Calculated properties

B2GP-PLYP-D3(BJ)//ωB97X-D3(BJ) gives the gas-phase dissociation VO2Br → VO2 + Br (remark: not checked against measurements) a BDE at 0 K of 4.24 eV. CCSD(T)//ωB97X-D3(BJ) gives the gas-phase dissociation ZrCl2(OMe) → ZrCl(OMe) + Cl (remark: not checked against measurements; a ground state's spin is unsure) a BDE at 0 K of 5.41 eV.